Computed values

When orthorhombic antipolar ZrO2 (space group No. 61, Pbca) containing yttrium on 12.5% of its cation sites and charge-balancing oxygen vacancies on 3.12% of its O sites (lattice-matched to the polar phase's (001) plane under -2% biaxial strain, own minimum-energy orientation, cation disorder from a single Zr28Y4O62 SQS) is calculated with r2SCAN+rVV10, the mean Bader charge on Y atoms is 2.25 e, the mean Bader charge on Zr atoms is 2.68 e and the mean Bader charge on O atoms is -1.35 e.

We ran r2SCAN+rVV10 on orthorhombic antipolar HfO2 (space group No. 61, Pbca) containing yttrium on 6.25% of its cation sites and charge-balancing oxygen vacancies on 1.56% of its O sites (lattice-matched to the polar phase's (111) plane under -3% biaxial strain, own minimum-energy orientation, cation disorder from a single Hf30Y2O63 SQS) and found that its mean Bader charge on Y atoms is 2.24 e, its mean Bader charge on Hf atoms is 2.72 e and its mean Bader charge on O atoms is -1.36 e.

We ran r2SCAN+rVV10 on antipolar orthorhombic (Pbca) ZrO2 with Y on 3.12% of the cation sites and Cl on 1.56% of the anion sites (stress-free, one quasi-random Zr31YO63Cl cell) and found that its mean Bader charge on Y atoms is 2.26 e, its mean Bader charge on Zr atoms is 2.68 e, its mean Bader charge on O atoms is -1.34 e and its mean Bader charge on Cl atoms is -0.70 e.

We ran r2SCAN+rVV10 on t-phase HfO2 (space group P42/nmc) with 6.25 cation% Y and 3.12 cation% Mo (fully relaxed Hf29Y2MoO64 supercell, one special quasi-random structure) and found that its mean Bader charge on Y atoms is 2.26 e, its mean Bader charge on Hf atoms is 2.74 e, its mean Bader charge on Mo atoms is 2.82 e and its mean Bader charge on O atoms is -1.36 e.